Calculated properties

When the (100) facet of perovskite NaSbO3 (5.5 Å film) is calculated with r2SCAN, the avg. NN distance rNN is 1.995 Å, the separation of the film's two opposite outermost atomic planes is 4.968 Å and the shortest nearest-neighbor distance is 1.857 Å.

We ran PBEsol on rock-salt SnP (space group Fm-3m, no. 225) and found that its a-axis length is 5.512 Å. Experiment gives SnP (Fm-3m) a = 5.536 Å (NaCl type).

When a Sn_Bi center in BiCuSCl2 (space group Cmcm, no. 63) (25% Sn) is calculated with PBE+D3(BJ), the a-axis length is 3.991 Å, the unit-cell parameter b is 12.38 Å, the lattice parameter c is 8.560 Å, the mean distance between the dopant and its 8 nearest neighbours is 2.986 Å and the relative change in volume per atom is -0.503 %.

We ran PBEsol on the (110) facet of B2 MoW (4.4 Å film) and found that its electronic density of states near the Fermi level (within about 0.2 eV) is 1.010 states/eV per atom.

When a Sb_Si center in beta-Si3N4 (1 in 12) is calculated with PBE (remark: doubtful), the substitution energy is 6.8 eV.

We ran PBE on O substituting for S in Hf2S (space group P63/mmc) (1 in 8) and found that its electronic density of states near the Fermi level (within about 0.4 eV) is 0.419 states/eV per atom.

When a neutral v_Si center in FeB-type HfSi (32-atom cell) is calculated with LAK, the electronic density of states near the Fermi level (within about 0.4 eV) is 0.367 states/eV per atom.

We ran SevenNet-0 (machine-learned potential) on VLu2AsS8 (space group I-4m2, no. 119) and found that its Debye temperature (elastic) is 186.5 K.

We ran PBEsol on an As_S center in CuLaOS (space group P4/nmm, no. 129) (1 in 8) and found that its substitution energy is 1.6 eV.

When a free-standing 2D crystal of GaInS2 (space group R3m, no. 160) (1 layer) is calculated with PBEsol+D3, the ΔHf is -0.6 eV/atom.

When the (010) facet of ZrHf3CN (space group Amm2, no. 38) (15.1 Å film) is calculated with PBEsol, the surface energy per unit area is 2.3 J/m^2.

When a free-standing 2D crystal of Mo4Se4TeS3 is calculated with SevenNet-l3i5 (machine-learned potential), the alloy formation energy referenced to the corresponding MoSeTe and MoSeS sheets is -5.413 meV atom⁻¹.